Simulation summary

| Formula | Method | Remark | Result |
|---|---|---|---|
| amorphous In–Zn mixed oxide, In:Zn = 5:1 in at.% | hybrid DFT (HSE06) | a learned potential made the glass | atomic contribution of In to the conduction-band edge state 42 %; atomic contribution of Zn to the conduction-band edge state 6 %; atomic contribution of O to the conduction-band edge state 52 % |
| amorphous In–Sn mixed oxide, In:Sn = 1:1 in at.% | hybrid DFT (HSE06) | a learned potential made the glass; not checked against measurements | atomic contribution of In to the conduction-band edge state 23 %; atomic contribution of Sn to the conduction-band edge state 23 %; atomic contribution of O to the conduction-band edge state 54 % |
| amorphous In-Zn oxide (In:Zn = 1:2) | hybrid DFT (HSE06) | a learned potential made the glass | atomic contribution of In to the conduction-band edge state 22 %; atomic contribution of Zn to the conduction-band edge state 31 %; atomic contribution of O to the conduction-band edge state 47 % |